{"compound": "Ge3S2Se2Te2", "space_group": "P3m1", "method": "r2SCAN+rVV10", "ρ [g/cc]": 5.518, "mean nearest-neighbour (NN) spacing [angstrom]": 2.586, "cell parameter a [angstrom]": 3.528, "c-axis length [angstrom]": 19.41, "avg. NN distance at the Ge site (6 neighbors) [angstrom]": 2.648}
{"compound": "BaSrPdAl", "space_group": "R3m", "method": "PET-OMat-S (machine-learned potential)", "V/N [Å³/atom]": 37.2}
{"compound": "SrCa2PbTeSe3", "space_group": "Pm", "method": "r2SCAN", "εs": 23.5}
{"compound": "Ga2AlSb3", "space_group": "Pmm2", "method": "PBEsol", "calculated direct gap Eg,dir [eV]": 0.381}
{"compound": "CaMnSi2O6", "space_group": "R-3", "system": "uniaxial [11-20] strain of -2%", "method": "HSE06", "calculated electronic band gap [eV]": 3.35}
{"compound": "CaPdCl5", "space_group": "C2/c", "method": "PBEsol", "V/N [Å³/atom]": 24.9}
{"compound": "sodium nickel oxide", "space_group": "P21/c", "system": "[100]–[010] shear strain: +4.5%", "method": "r2SCAN", "net magnetization [μB per atom]": 0.25}
{"compound": "silver indium telluride", "space_group": "I-42d", "system": "ε_biax = -0.8% in the (100) plane", "method": "HSE06", "calculated electronic band gap [eV]": 0.99, "measured": "unstrained AgInTe2 (chalcopyrite, I-42d): band gap 0.96 eV"}
{"compound": "Sc2CH2", "space_group": "P-3m1", "system": "+1% biaxial strain in the (0001) plane, other dimensions held", "method": "PBEsol", "density of states within about 0.2 eV of the Fermi energy [states/eV per atom]": 0.148, "total energy per atom referenced to zero strain [meV/atom]": 2.120, "average of the two in-plane principal stresses (tension taken as positive) [GPa]": 3.149}
{"compound": "BeZnS2", "space_group": "P-4m2", "system": "+1.5% biaxial strain in the (001) plane", "method": "r2SCAN", "V/N [Å³/atom]": 17.2}
{"compound": "Y3AuNiCuAl3", "space_group": "P-6", "method": "PET-OMat-S (machine-learned potential)", "bulk modulus B0 [GPa]": 85}
{"compound": "ScCo3B2", "space_group": "P6/mmm", "system": "uniaxial [11-20] strain of +3%", "method": "PBEsol", "lowest zone-centre optic mode frequency (negative when imaginary) [cm-1]": 150.4}